Computed values

compound; symmetry; system; theory; d_min(S-Ru) [Å]; offset Δr(S) from the lattice site [Å]
Ru; P6_3/mmc, No. 194; Ti-S complex formed by replacing two Ru atoms with one Ti and one S, 96-site supercell, 3.75 Å apart, on lattice sites 4.27 Å apart, sharing 3 host neighbours; r2SCAN; 2.29; 0.52